{"compound": "BaCaFeNbO6", "space_group": "F-43m, cubic", "system": "cell parameters taken from SrCaFeNbO6", "method": "r2SCAN", "near-Fermi-level density of states (DOS, window half-width ≈ 0.2 eV) [states/eV per atom]": 0.555, "spin polarization near E_F [%]": -52.53, "largest atomic spin magnetic moment [μ_B]": 1.845}
{"compound": "CaF2", "space_group": "Fm-3m", "method": "HSEsol", "calculated electronic band gap [eV]": 9.06, "lab value": "band gap 12.0 eV (fluorite)"}
{"compound": "InAl3O6", "space_group": "R3, rhombohedral", "system": "cell parameters taken from GaAl3O6", "method": "GW (G0W0@PBE)", "calculated electronic band gap [eV]": 6.44}
{"compound": "SiGa", "space_group": "I-4m2", "method": "r2SCAN", "D_calc [g/cm³]": 4.830, "mean nearest-neighbour (NN) spacing [Å]": 2.582, "unit-cell parameter a [Å]": 4.983, "unit-cell parameter c [Å]": 2.708, "⟨d⟩ from the Ga site to its 6 NNs [Å]": 2.624}